With r²SCAN, we obtain for sigma-9 (114)[1-10] symmetric tilt grain boundary in bcc W containing Cl (W substitutional site, 1.4 Å off the boundary plane, 1 solute/0.85 nm²) (remark: this method missed its lab check; the solute relaxes over 1 Å off that site) a segregation energy relative to a substitutional site in bulk W (negative = favorable segregation) of -2.54 eV.